{"formula": "the gas-phase protolysis Nb((CH3)3CN)(N(CH3)2)3 + HI → Nb((CH3)3CN)(N(CH3)2)2I + HN(CH3)2", "xc": "ωB97X-D3(BJ)", "Nb-I distance (new bond in the first product) [Å]": 2.69, "Nb-I Mayer bond order (new bond in the first product)": 0.94, "Hirshfeld charge on the Nb in the first product [e]": 0.69, "H-N distance (new bond in the second product) [Å]": 1.01, "H-N Mayer bond order (new bond in the second product)": 0.98}
{"formula": "NbI5 + SiH(CH3)3 → NbHI4 + SiI(CH3)3 ligand-exchange transition state in the gas phase", "case": "singlet pathway", "xc": "ωB97X-D3(BJ)", "Nb-I distance (breaking bond) [Å]": 2.87, "Nb-I Mayer bond order (breaking bond)": 0.77, "Si-H distance (breaking bond) [Å]": 1.80, "Si-H Mayer bond order (breaking bond)": 0.25, "Nb-H distance (forming bond) [Å]": 1.74, "Nb-H Mayer bond order (forming bond)": 0.59}